Within HSE06 on r²SCAN geometries, a hydroxyl's O at interstitial H (charge +1) in a-InGaZnO (In:Ga:Zn = 1:3:6) (remark: such values missed their lab check; a learned potential made the glass; some sites aren't minima in HSE06; some sites include a lasting rearrangement of the glass) is found to have an unsigned ¹⁷O QCC (C_Q), avg. of the 3 O(1 In, 1 Zn) sites of 7.30 MHz, an unsigned ¹⁷O QCC (C_Q), avg. of the 6 O(1 In, 2 Zn) sites of 4.48 MHz and a ⟨abs(C_Q)⟩ of ¹⁷O over 8 sites bonded to 3 Zn of 4.62 MHz. The O atom (of those within 4 Å) whose 1s level changes most at an O vacancy holding one H (charge -1; with two electrons trapped on metals) in amorphous oxide of In and Ga in the atomic ratio 1:2 was studied in HSE06 on r²SCAN geometries (remark: such values missed their lab check; a learned potential made the glass; some sites may ionize in a larger cell; some sites aren't minima in HSE06; some sites include a lasting rearrangement of the glass; most sites are probably less stable than at charge +1), where its mean absolute ¹⁷O NQCC (C_Q) of 25 oxygen sites equals 4.77 MHz, its unsigned ¹⁷O QCC (C_Q), min. over 25 sites equals 1.95 MHz, its max abs(C_Q) of ¹⁷O over 25 sites equals 6.45 MHz, its site-to-site variation in the absolute ¹⁷O quadrupole coupling constant C_Q (1σ, 25 sites) equals 1.30 MHz, its ⟨abs(C_Q)⟩ of ¹⁷O over 5 sites bonded to 3 Ga equals 5.34 MHz and its unsigned ¹⁷O QCC (C_Q), avg. of the 6 O(2 In, 1 Ga) sites equals 5.04 MHz. Within LAK on r²SCAN geometries, a hydroxyl's O at an O vacancy holding two H (charge +2) in a-InGaZnO (In:Ga:Zn = 1:1:4) (remark: such values missed their lab check; a learned potential made the glass; some sites aren't minima in HSE06) is found to have a mean absolute ¹⁷O NQCC (C_Q) of 6 oxygen sites of 5.87 MHz, an unsigned ¹⁷O QCC (C_Q), min. over 6 sites of 4.75 MHz, a max abs(C_Q) of ¹⁷O over 6 sites of 6.84 MHz and a site-to-site variation in the absolute ¹⁷O quadrupole coupling constant C_Q (1σ, 6 sites) of 0.68 MHz. The O atom (of those within 4 Å) whose 1s level changes most at interstitial H (charge -1) in amorphous In-Ga oxide (In:Ga = 1:5) was studied in LAK on r²SCAN geometries (remark: such values missed their lab check; a learned potential made the glass; some sites include a lasting rearrangement of the glass; most sites probably have a lower form), where its mean absolute ¹⁷O NQCC (C_Q) of 32 oxygen sites equals 4.75 MHz, its unsigned ¹⁷O QCC (C_Q), min. over 32 sites equals 2.18 MHz, its max abs(C_Q) of ¹⁷O over 32 sites equals 6.39 MHz, its site-to-site variation in the absolute ¹⁷O quadrupole coupling constant C_Q (1σ, 32 sites) equals 1.11 MHz, its ⟨abs(C_Q)⟩ of ¹⁷O over 14 sites bonded to 3 Ga equals 5.13 MHz and its unsigned ¹⁷O QCC (C_Q), avg. of the 3 O(2 In, 1 Ga) sites equals 4.58 MHz. A hydroxyl's O at interstitial H (charge +1) in amorphous oxide of In and Zn in the atomic ratio 2:1 was studied in HSE06 on r²SCAN geometries (remark: such values missed their lab check; a learned potential made the glass; some sites aren't minima in HSE06; some sites include a lasting rearrangement of the glass), where its ⟨abs(C_Q)⟩ of ¹⁷O over 10 sites bonded to 3 In equals 5.41 MHz, its unsigned ¹⁷O QCC (C_Q), avg. of the 3 O(1 In, 1 Zn) sites equals 6.19 MHz and its unsigned ¹⁷O QCC (C_Q), avg. of the 4 O(1 In, 2 Zn) sites equals 5.02 MHz. The O atom (of those within 4 Å) whose 1s level changes most at an O vacancy holding one H (charge -1; with two electrons trapped on metals) in amorphous oxide of Ga and Zn in the atomic ratio 1:2 was studied in r2SCAN (remark: such values missed their lab check; a learned potential made the glass; some sites may ionize in a larger cell; some sites include a lasting rearrangement of the glass; most sites are probably less stable than at charge +1), where its ⟨abs(C_Q)⟩ of ¹⁷O over 6 sites bonded to 4 Zn equals 1.86 MHz. A hydroxyl's O at interstitial H (charge +1) in amorphous oxide of In and Zn in the atomic ratio 1:2 was studied in HSE06 on r²SCAN geometries (remark: such values missed their lab check; a learned potential made the glass; some sites aren't minima in HSE06; some sites include a lasting rearrangement of the glass), where its mean absolute ¹⁷O NQCC (C_Q) of 27 oxygen sites equals 5.07 MHz, its unsigned ¹⁷O QCC (C_Q), min. over 27 sites equals 2.26 MHz, its max abs(C_Q) of ¹⁷O over 27 sites equals 7.22 MHz, its site-to-site variation in the absolute ¹⁷O quadrupole coupling constant C_Q (1σ, 27 sites) equals 1.36 MHz, its ⟨abs(C_Q)⟩ of ¹⁷O over 3 sites bonded to 2 In equals 5.74 MHz and its unsigned ¹⁷O QCC (C_Q), avg. of the 6 O(2 In, 1 Zn) sites equals 5.06 MHz. A hydroxyl's O at interstitial H (charge -1; with two electrons trapped on metals) in amorphous In-Ga-Zn oxide (In:Ga:Zn = 1:3:2) was studied in HSE06 on r²SCAN geometries (remark: such values missed their lab check; a learned potential made the glass; some sites may ionize in a larger cell; some sites include a lasting rearrangement of the glass; most sites are probably less stable than at charge +1), where its unsigned ¹⁷O QCC (C_Q), avg. of the 4 O(1 In, 1 Zn) sites equals 6.28 MHz.